First-principles data

Compound & Case & Theory & Remark & Result \\
\hline
pristine Cu(111) & reaction [C3H7O]* + Hf(NMe2)4 → NMe2* + [C3H7O]Hf(NMe2)3 (Hf(NMe2)4 = tetrakis(dimethylamido)hafnium) at a full inhibitor layer of isopropanol (bound by iPrOH → C3H7O* + ½ H2; 3.4 per nm²), supercell area 1.48 nm², p_gas = 10 Pa & transition-state theory on r²SCAN+rVV10 & not checked against measurements; from a constrained structure, not a true saddle; with estimated vibrations & log10 of the site-normalised net rate (s⁻¹) at 150 °C, parallel reactions not considered -8.6; log10 of the site-normalised net rate (s⁻¹) at 250 °C, parallel reactions not considered -8.0; log10 of the site-normalised net rate (s⁻¹) at 350 °C, parallel reactions not considered -7.6 \\
amorphous Al2O3 with 7.2 OH per nm² & reaction O-[C10H23Si]* + MoO2Cl2 → O-MoOCl2(O[C10H23Si])* at a full inhibitor layer of (dimethylamino)dimethyl(octyl)silane (bound by SiMe2(nOct)(NMe2) + H* → SiC10H23* + C2H7N; 2.7 per nm²), 1.11 nm² cell, gas at 10 Pa & transition-state theory on r²SCAN+rVV10 & not checked against measurements; an unconfirmed saddle; one patch of a glass that a learned potential made; the product can fall back, so it assumes a further step that takes 1 s; the slab has a lower form; with estimated vibrations & log10 of the site-normalised net rate (s⁻¹) at 250 °C, parallel reactions not considered -9.1; log10 of the site-normalised net rate (s⁻¹) at 400 °C, parallel reactions not considered -8.4; log10 of the site-normalised net rate (s⁻¹) at 550 °C, parallel reactions not considered -9.5 \\